Simulation summary

According to r2SCAN+rVV10, Cmc21 Ge2ON2(100) on I-42d CuGaS2(101) has an interface separation energy of 1.71 J/m2, a minimum interfacial distance of 1.81 Å and an interface dipole potential of 2.26 eV.

According to r2SCAN+rVV10 with HSE06 band edges, a δ-NbN(100)/InGaP2(112) [zincblende (110)] Schottky contact (remark: this method failed a lab check: a barrier's change between two metals on one substrate) has a Schottky barrier Φ_n of 1.08 eV and a Schottky barrier Φ_p of 0.701 eV.

At the r2SCAN+rVV10 with HSE06 band edges level, a Pt(111)/ScAl3N4(010) [wurtzite (11-20)] Schottky contact (remark: this method failed a lab check: a barrier's change between two metals on one substrate) shows a Schottky barrier Φ_n of 2.97 eV and a Schottky barrier Φ_p of 2.07 eV.

According to r2SCAN+rVV10 with HSE06 band edges, the Bi2Te3/HfSSe vdW heterojunction (remark: this method failed a lab check: barrier for holes) has a valence band offset (HfSSe relative to Bi2Te3) of -0.512 eV.

According to r2SCAN+rVV10, Mo0.25W0.75Se2 on PtTeS (remark: unreliable, as it has next to no gap) has an adhesion energy of 16.5 meV/Å^2, a vertical distance between the layers of 3.35 Å and an interface dipole energy of -0.248 eV.

According to r2SCAN+rVV10, a Mg(0001)/MoP(10-11) junction, fit 2 has an interface separation energy of 2.45 J/m2, a minimum interfacial distance of 2.51 Å and a ΔΦ (Mg relative to MoP) of -0.590 eV.

According to r2SCAN+rVV10, an Al(111)/FeAl6(111) junction, fit 2 has an interface separation energy of 1.80 J/m2, a minimum interfacial distance of 2.43 Å and a ΔΦ (Al relative to FeAl6) of -0.323 eV.

At the r2SCAN+rVV10 level, a Zr3GeO8(101)/hexagonal MoTe2(0001) junction shows an interface separation energy of 0.493 J/m2, a minimum interfacial distance of 3.03 Å and an interface dipole potential of 0.192 eV.

According to r2SCAN+rVV10 with HSE06 band edges, AgGaSe2(110) on top of Si(111) has a valence band offset (AgGaSe2 relative to Si) of -0.541 eV and a conduction band offset (AgGaSe2 relative to Si) of -0.268 eV.

At the r2SCAN+rVV10 with HSE06 band edges level, the PtS2/HfSeS vdW heterojunction shows a conduction band offset (PtS2 relative to HfSeS) of 0.454 eV.

According to r2SCAN+rVV10 with HSE06 band edges, ScNbO4(110) on top of GaSb(110) has a valence band offset (ScNbO4 relative to GaSb) of -4.29 eV and a conduction band offset (ScNbO4 relative to GaSb) of 0.235 eV.

According to r2SCAN+rVV10, a RbAu(110)/trigonal SiO2(01-11) junction has a minimum interfacial distance of 2.31 Å.

At the r2SCAN+rVV10 with HSE06 band edges level, Na4OI2(001) on top of Ba3P14(010) shows a valence band offset (Na4OI2 relative to Ba3P14) of -0.0808 eV and a conduction band offset (Na4OI2 relative to Ba3P14) of 1.21 eV.

According to r2SCAN+rVV10, a Na(110)/MoP2(010) junction has an interface separation energy of 1.19 J/m2, a minimum interfacial distance of 2.78 Å and a ΔΦ (Na relative to MoP2) of -2.03 eV.

At the r2SCAN+rVV10 level, an AuSn4(010)/RuTe2(100) junction (remark: this method failed a lab check: work of separation) shows an interface separation energy of 0.917 J/m2.

According to r2SCAN+rVV10, a LaPb3(100)/SrZrN2(10-14) junction has a minimum interfacial distance of 2.49 Å and an interface dipole potential of 1.10 eV.

At the r2SCAN+rVV10 with HSE06 band edges level, the In(101)/MoSe2 monolayer junction (remark: this method failed a lab check: a barrier's change between two contacts, against spectra) shows a Schottky barrier Φ_n of 0.356 eV and a Schottky barrier Φ_p of 1.45 eV.

At the r2SCAN+rVV10 with HSE06 band edges level, a NiB(110)/LaCuO2(01-12) Schottky contact (remark: this method failed a lab check: a barrier's change between two metals on one substrate) shows a Schottky barrier Φ_n of 1.88 eV and a Schottky barrier Φ_p of 1.93 eV.

According to r2SCAN+rVV10, a LaN(100)/SrO(100) junction has an interface separation energy of 1.43 J/m2, a minimum interfacial distance of 2.65 Å and an interface dipole potential of 1.04 eV.

According to HSE06 + SOC, the In0.9375Al0.0625As0.875Sb0.125/Ga0.5Al0.5Sb heterojunction, coherently strained to (001)-oriented GaSb has a conduction band offset (Ga0.5Al0.5Sb relative to In0.9375Al0.0625As0.875Sb0.125) of 1.20 eV, a valence band offset (In0.9375Al0.0625As0.875Sb0.125 relative to Ga0.5Al0.5Sb) of -0.269 eV, a calculated bandgap of In0.9375Al0.0625As0.875Sb0.125 of 0.250 eV and a calculated bandgap of Ga0.5Al0.5Sb of 1.18 eV.

At the r2SCAN+rVV10 level, Re(0001) on Mo-ended MoC(0001) (tungsten carbide structure) shows a work of interfacial separation per unit area of 5.39 J/m2, a min(W_sep, 2γ_metal) of 5.39 J/m2, a contact angle (CA) of 47.2 deg and an interface distance d_int of 2.31 Å.

At the r2SCAN+rVV10 with HSE06 band edges level, P63/mmc Re(0001) on P-3m1 Er2O2Se(0001) (remark: this method failed a lab check: a barrier's change between two metals on one substrate; 4f levels left out) shows a Schottky barrier Φ_n of 1.61 eV and a Schottky barrier Φ_p of 1.37 eV.

According to r2SCAN+rVV10, Pm-3m TmIn3(100) on Fm-3m GeTe(100) (remark: this method failed a lab check: work of separation) has an interface separation energy of 1.21 J/m2.

According to r2SCAN+rVV10, Fm-3m RbI(110) on Cc Cu2SnS3(010) has an interface separation energy of 0.497 J/m2, a minimum interfacial distance of 2.91 Å and an interface dipole potential of -1.41 eV.